Computed values

crystal  case  functional  remark  result
Si(110), with one H on each top Si atom  etch step (*Si)(*SiH)SiF2 + HCl(g) → (*Si)SiClF2 + *SiH2 (HCl breaking the Si-Si chain bond; once the site has reacted with 1 HF), 1.25 nm² cell  HSE06-D3(BJ)//r²SCAN+rVV10 with a CCSD(T) cluster correction  not checked against measurements  reactant adsorption energy (negative if bound) -0.19 eV; product energy relative to the separated reactants 0.06 eV
α-cristobalite SiO2(101) with a surface fluorine density of 4.9 nm⁻²  etch step (*O)SiF3 + FNO(g) → *ONO + SiF4(g) (FNO breaking the last Si-O back bond; once the site has reacted with 2 HF), 1.63 nm² cell  HSE06-D3(BJ)//r²SCAN+rVV10 with a CCSD(T) cluster correction  not checked against measurements  reactant adsorption energy (negative if bound) -0.44 eV; E(separated products) − E(separated reactants) -0.04 eV; energy of the adsorbed products relative to the separated reactants -0.28 eV; desorption energy of the gas-phase product 0.23 eV